Simulation summary

* HfTi₅N₆ (No. 12): r²SCAN average net Bader charge per Hf atom 2.16 e, average net Bader charge per Ti atom 1.81 e, average net Bader charge per N atom -1.87 e
* LaCuAl₁₁ (No. 12): r²SCAN unscreened Drude plasma frequency ħω_p 6.51 eV, minimum unscreened plasma energy over polarizations 5.70 eV, energy of the lowest plasmon mode 14.76 eV, plasmonic quality factor −ε_1/ε_2 at 633 nm 1.1, solar-weighted absorptance of an optically thick sample 18 %, VLT (10 nm film) 12 %